DFT results

Crystal, Symmetry, Case, experiment, Functional, Remark, Result
InPS3Se, P1, -, -, DFT-PBEsol, -, transverse speed of sound in a polycrystal 1.831 km/s; elastic Debye temperature 207.8 K
AuNb₂C, P6₃/mmc, -, -, MS2, -, density of states within about 0.2 eV of the Fermi level 0.534 states/eV per atom
SnAgPd₂, P4/mmm, -, -, DFT-r2SCAN, doubtful: it relaxed to a cell whose proportions differ from the given one's by over 8%; without LO-TO splitting, highest zone-center phonon frequency 181 cm-1
Al₃RuFe₂, P4/mmm, -, -, PET-OMat-S (machine-learned potential), without LO-TO splitting, highest zone-center phonon frequency 336 cm-1
La₆C₂BiSb, Fm3̄m, -, -, DFT-r2SCAN, -, lattice constant a 10.41 Å; density 6.990 g/cm³; mean distance to the nearest neighbour 2.819 Å
SnSi₈C, R3m, "uniaxial strain ∥ [112̄0]: -2.4%, transverse dimensions constant", -, DFT-PBEsol, -, calculated band gap 0.00 eV
Sn₂ZnBeAs₄, I4̄2m, -, -, MACE-MPA-0 (machine-learned potential), -, elastic constant C44 36.20 GPa; Poisson's ratio (Hill average) 0.308; longitudinal speed of sound in a polycrystal 4.433 km/s; transverse speed of sound in a polycrystal 2.334 km/s; elastic Debye temperature 267.8 K
Fr2NaLiS2, P-4m2, -, -, SOGGA11-X, -, calculated band gap 4.93 eV
HgPb4S3Se2, I4/mmm, -, -, DFT-r2SCAN, -, hole mass (harmonic mean over directions) 0.319 m_e
alpha-beryllium oxide, -, -, band gap = 10.59 eV (wurtzite), GW (G0W0@PBE), -, calculated band gap 10.38 eV
HfPd7, Fm-3m, at 1.5 GPa, -, OFR2, -, density of states within about 0.2 eV of the Fermi level 0.885 states/eV per atom
HgZn₂Co₃Zr₃, Ama2, ordered Pm structure with 67% unlike-atom pairs, -, DFT-PBEsol, -, volume 15.6 Å³/atom